formula	symmetry	system	method	remark	result
TiRuIrIn	F-43m	holes	HSE06 + spin-orbit coupling	-	maximum S²σ/τ at room temperature 6.4 ×10¹⁰ W/(m K² s); maximum S²σ/τ at 600 K 17 ×10¹⁰ W/(m K² s); maximum S²σ/τ at 900 K 30 ×10¹⁰ W/(m K² s)
InS	P-6m2, #187	holes	HSE06 + spin-orbit coupling	-	maximum S²σ/τ at 900 K 26 ×10¹⁰ W/(m K² s)
BHO2	P2_1/c, #14	conduction electrons	HSE06 + spin-orbit coupling	-	maximum S²σ/τ at 600 K 16 ×10¹⁰ W/(m K² s); maximum S²σ/τ at 900 K 30 ×10¹⁰ W/(m K² s)
Bi10Mo3O24	C2, #5	conduction electrons	r2SCAN + spin-orbit coupling	The electrons are so heavy that they may hop rather than move in bands, which the calculation assumes	maximum S²σ/τ at 900 K 6.8 ×10¹⁰ W/(m K² s)